Calculated properties

## Be2Ge2PAs3 in C2
DFT (PBEsol) results
elastic Debye temperature: 431.7 K

## AlScAgLiSe4 in I-4
PET-OMAD-S (machine-learned potential) results
elastic Debye temperature: 191.1 K

## La2Cd3Ga2 in C2/m
DFT (r2SCAN) results
elastic Debye temperature: 227.5 K

## AlHg2CuSe4 in Pmn2_1
PET-OMat-S (machine-learned potential) results
elastic Debye temperature: 191.5 K

## GaCdZnAgTe4 in Pm
vdW-DF2 results
elastic Debye temperature: 149.1 K

## CsRbPdH4 in I-4m2
DFT (r2SCAN) results
elastic Debye temperature: 147.9 K

## In2TlRbCl4 in P2/m
PBEsol0+SOC results
elastic Debye temperature: 132.4 K

## Sb5Se5S2 in C2/m
DFT (PBEsol) results
elastic Debye temperature: 155.1 K

## Nb2TaSi2 in P4/mbm
PET-OMAD-S (machine-learned potential) results
elastic Debye temperature: 442.4 K

## Ga4InP4Sb in Imm2
PET-OMat-S+D3(BJ) (machine-learned potential) results
elastic Debye temperature: 335.9 K

## FeZrP in Pnma
DFT (r2SCAN) results
elastic Debye temperature: 586.0 K

## Pt4Pd4Co in Cm
PET-OMat-S (machine-learned potential) results
elastic Debye temperature: 268.4 K

## ZnCuNiY in R3m
DFT (PBEsol) results
elastic Debye temperature: 311.6 K

## YBiO3 in Pna2_1
MACE-MPA-0 (machine-learned potential) results
elastic Debye temperature: 318.0 K

## Hg6CdZn3S4Te6 in Pm
Stillinger-Weber (force field) results
elastic Debye temperature: 173.0 K

## ZnSc2Mg in P4mm
DFT (PBEsol) results
elastic Debye temperature: 385.1 K

## Hf3BSe3 in P21/m
DFT (PBEsol) results
elastic Debye temperature: 309.9 K

## Sn2GaAu2 in Cmc2_1
DFT (PBEsol) results
elastic Debye temperature: 161.9 K

## La6SbAs5 in C2/m
PET-OMAD-S (machine-learned potential) results
elastic Debye temperature: 199.9 K

## Hf4ON4 in I4/m
MACE-MPA-0 (machine-learned potential) results
elastic Debye temperature: 438.4 K

## Ga5Co2La in Immm
DFT (r2SCAN) results
elastic Debye temperature: 335.3 K

## Mo4CrNb in P2/m
DFT (r2SCAN) results
elastic Debye temperature: 454.1 K

## Ga3AlCd4As4S4 in R3m
SevenNet-0 (machine-learned potential) results
elastic Debye temperature: 216.3 K

## CaSrGe in P4/nmm
DFT (PBEsol) results
elastic Debye temperature: 246.0 K